Computed values

N_O in amorphous In-Ga-Zn-O (In:Ga:Zn = 2:2:1), O site coordinated by one Ga (1.93 Å), two In (2.09, 2.15 Å) and one Zn (2.15 Å) in the pristine host, Fermi level at CBM, relative to ½N₂ and ½O₂ / r²SCAN (remark: a learned potential made the glass; not checked against measurements, and a related check on crystals missed; a single hole may be bound too weakly; one site in one model) / charged-state formation energy (q = 0) 4.87 eV